Computed values

1. cubic Na3Sb: r2SCAN+rVV10 ρ_calc 3.09 g/cc, signed distance to the hull of all other phases (positive above) 15 meV/atom, cohesive energy 2.09 eV per atom; vs observed: Na3Sb (Na3As type, P63/mmc): density 2.67 g/cm³
2. Sc4Fe2AlSi3 (space group P21/m): r2SCAN ρ_calc 3.93 g/cc, signed distance to the hull of all other phases (positive above) 51 meV/atom, cohesive energy 4.91 eV per atom, total DOS at the Fermi energy 0.51 per eV per atom
3. 1T-SnSe2 (space group P-3m1): optB86b-vdW ρ_calc 5.84 g/cc, signed distance to the hull of all other phases (positive above) -19 meV/atom; vs observed: density 6.01 g/cm³ (trigonal)
4. Ta4Co3Sn4 (space group P-43m): r2SCAN ρ_calc 11.30 g/cc, signed distance to the hull of all other phases (positive above) 216 meV/atom, cohesive energy 5.37 eV per atom, total DOS at the Fermi energy 0.24 per eV per atom
5. LiInHfO4 (space group Imma): r2SCAN ρ_calc 6.68 g/cc, signed distance to the hull of all other phases (positive above) 108 meV/atom, cohesive energy 5.76 eV per atom
6. V2CrSi3B3 (space group Cmcm): PBE ρ_calc 5.02 g/cc, signed distance to the hull of all other phases (positive above) 15 meV/atom, cohesive energy 5.82 eV per atom, total DOS at the Fermi energy 0.34 per eV per atom
7. Li3V2Si2O10 (space group Cm): r2SCAN+U ρ_calc 3.13 g/cc, signed distance to the hull of all other phases (positive above) 44 meV/atom
8. Mn4SnTe5 (space group C222_1): r2SCAN+rVV10 ρ_calc 6.25 g/cc, cohesive energy 3.42 eV per atom
9. LuMg3 (space group Pm-3m): r2SCAN ρ_calc 4.25 g/cc, signed distance to the hull of all other phases (positive above) 23 meV/atom, cohesive energy 2.38 eV per atom, total DOS at the Fermi energy 0.71 per eV per atom
10. pyrophanite (MnTiO3) (space group R-3): PBE ρ_calc 4.59 g/cc, signed distance to the hull of all other phases (positive above) -6 meV/atom, cohesive energy 6.11 eV per atom; vs observed: density 4.55 g/cm³ (hexagonal, 298 K)
11. Cs3Au(CN)2 (space group P-3m1): r2SCAN ρ_calc 4.62 g/cc, signed distance to the hull of all other phases (positive above) 86 meV/atom, cohesive energy 4.15 eV per atom
12. H2O2 (space group P41212): r2SCAN+rVV10 ρ_calc 1.94 g/cc, signed distance to the hull of all other phases (positive above) 255 meV/atom, cohesive energy 3.15 eV per atom; vs observed: density 1.6434 g/cm³ (solid, 268.7 K), cohesive energy 2.9044 eV per atom (tetragonal, 0 K)
13. Be2ZrN2 (space group P6_3/mmc): r2SCAN ρ_calc 5.29 g/cc, signed distance to the hull of all other phases (positive above) 145 meV/atom, cohesive energy 5.83 eV per atom
14. VSBr3 (space group P2/c): r2SCAN+U+rVV10 ρ_calc 4.03 g/cc, signed distance to the hull of all other phases (positive above) 155 meV/atom
15. RbLa2Br4Cl (space group I4/mcm): r2SCAN ρ_calc 4.69 g/cc, signed distance to the hull of all other phases (positive above) 43 meV/atom, cohesive energy 4.01 eV per atom
16. (NH4)2ReI6 (space group Fm-3m): r2SCAN+rVV10 ρ_calc 4.66 g/cc, signed distance to the hull of all other phases (positive above) 10 meV/atom, cohesive energy 3.01 eV per atom
17. AcMnSi (space group I4_1md): r2SCAN ρ_calc 6.77 g/cc, signed distance to the hull of all other phases (positive above) 26 meV/atom, cohesive energy 4.31 eV per atom
18. Zr3Nb2Bi3 (space group P6_3/mcm): r2SCAN ρ_calc 9.97 g/cc, cohesive energy 4.74 eV per atom, total DOS at the Fermi energy 0.754 per eV per atom
19. Sr2FeIrO6 (space group C2/m): PBE+U ρ_calc 6.58 g/cc, total DOS at the Fermi energy 0.24 per eV per atom
20. CaAcV2O6 (space group Pmc2_1): r2SCAN ρ_calc 6.60 g/cc, signed distance to the hull of all other phases (positive above) 7 meV/atom, cohesive energy 6.35 eV per atom, total DOS at the Fermi energy 0.18 per eV per atom
21. Be6C16N3 (space group Cmmm), no spin: r2SCAN ρ_calc 2.46 g/cc, cohesive energy 6.38 eV per atom, total DOS at the Fermi energy 0.054 per eV per atom
22. AgVO3 (space group C2/m), no spin: PBE ρ_calc 1.16 g/cc, cohesive energy 5.13 eV per atom; vs observed: AgVO3 (orthorhombic): density 5200 kg/m³
23. Pd2Si (space group I4/mmm), no spin: r2SCAN ρ_calc 8.71 g/cc, cohesive energy 4.91 eV per atom, total DOS at the Fermi energy 0.36 per eV per atom; vs observed: Pd2Si (Fe2P type, P-62m): density 9.589 g/cm³ (X-ray density)
24. MnIrGa (space group P3m1): PBE ρ_calc 12.70 g/cc, signed distance to the hull of all other phases (positive above) 73 meV/atom, cohesive energy 4.89 eV per atom, total DOS at the Fermi energy 0.84 per eV per atom